Calculated properties

hexagonal Cu₅In [P-62m] by vdW-DF3-opt1 -> calculated band gap 0.00 eV
Nb3MoRu2 [P4/mmm] by HSE12s -> calculated band gap 0.00 eV
Co2VSi2 [I4/mmm] by HSE12s -> calculated band gap 0.00 eV
trigonal Mg₃Cd₂HgTe₆ [P3m1] by HSE06 hybrid DFT -> calculated band gap 1.34 eV